Simulation summary

rev-vdW-DF2//r²SCAN+rVV10 predicts that the etch step *IrCl2 + *Cl → IrCl3(g) (the Ir is an adatom, and takes Cl from the terrace) on Ir(111) with 3.9×10¹⁴ Cl/cm² on its terrace (1.02 nm² surface cell) (remark: not checked against measurements; the open-shell product is less sure) has an overall barrier (largest rise from any state to a later one, desorption included) of 4.36 eV.
GGA-PBEsol gives rhombohedral aluminum(III) oxide (R-3c) (corundum lattice, stretched along [2-1-10] with full lateral and shear relaxation) a true tensile stress (at 1% tensile strain) of 3.94 GPa, a true tensile stress (at 2.5% tensile strain) of 9.72 GPa, a true tensile stress (at 5% tensile strain) of 18.6 GPa, a true tensile stress (at 7.5% tensile strain) of 26.5 GPa, a true tensile stress (at 10% tensile strain) of 32.6 GPa and a true tensile stress (at 12.5% tensile strain) of 37.0 GPa.
r²SCAN+rVV10 gives atomic N adsorbed on hydroxylated wurtzite ZnO(0001), with 5.6 bridging OH per nm² (θ = 0.92 nm⁻²) (remark: the slab has an unscreened polarization field; a bond of the surface opens) a deformation energy of the surface of 1.93 eV, an interaction energy of the deformed adsorbate and surface of -3.75 eV, a nonlocal dispersion term of the adsorption energy of -0.08 eV, a zero-point energy change on adsorption of 0.10 eV and a highest harmonic wavenumber of the adsorbate of 1014 cm-1.
PBE0-D3(BJ)//ωB97X-D3(BJ) predicts that the unimolecular gas-phase decomposition of GaH3(CO) to GaH3 + CO (remark: not checked against measurements) has a bond dissociation energy at 0 K of 0.37 eV.
r²SCAN+rVV10 gives a C atom (in a molecule with no bond to the surface; bonded to 3 H and N; one of 2 alike) of intact adsorbed SiMe3(NMe2) on amorphous SiO2 with 4.1 OH per nm² (coverage 0.69 per nm²) (remark: one small patch, and a learned potential made the glass; the surface is metastable, as it has a lower form) a shortest bond length C-H of 1.09 Å, a longest bond length C-H of 1.10 Å, a bond length C-N of 1.47 Å and a height above the adsorbate-free surface's top heavy atom of 1.9 Å.
ωB97M(2) with measured sublimation enthalpies predicts that the reaction Ru(EtCp)2(g) + 5 CH3CH2OH(g) → Ru(s) + 5 CH3CHO(g) + 7 C2H4(g) (remark: the same calculation in ωB97M-V missed its lab check) has a reaction enthalpy at 298 K of 6.98 eV.
PBEsol ΔSCF on r²SCAN+rVV10 geometries gives a C atom (in CH3; bonded to 3 H, and to Si of the surface) of reacted AlMe3 (split into C2H7AlO (with OH from the slab, on O) and CH3 (on Si)) on OH- and H-passivated Si(100)-2×1 (one of each per dimer, OH lining one side of the row and H the other) (θ = 0.85 nm⁻²) (remark: not checked against measurements; other products may be lower) a core-level C 1s binding-energy shift (relative to C bonded to 3 H and Al in gaseous AlMe3) of -1.18 eV.
scalar-relativistic r²SCAN gives an isolated V⁰–Cd⁰ atom pair (in the lowest electronic state located) a highest occupied orbital energy (2 Å apart) of -3.32 eV, a highest occupied orbital energy (2.2 Å apart) of -3.65 eV, a highest occupied orbital energy (2.4 Å apart) of -3.60 eV and a highest occupied orbital energy (2.6 Å apart) of -3.49 eV.